| compound | symmetry | theory | calculated band gap [eV] |
|---|---|---|---|
| Sn3GeSi8 | No. 8 | r²SCAN | 0.00 |